Q: What does r2SCAN give for the 10 O atoms (those within 4 Å of the defect) at an O vacancy (charge 0; the missing O was bonded to 1 In and 3 Zn; nearest metals Zn at 1.8 Å, In at 1.9 Å, Zn at 2.3 Å and Zn at 2.7 Å) in a-InGaZnO4 at a low density of 5.24 g/cm³ (remark: not checked against measurements; a learned potential made the glass)?
A: The mean initial-state O 1s binding-energy shift (relative to the same atoms without the defect) is 0.05 eV.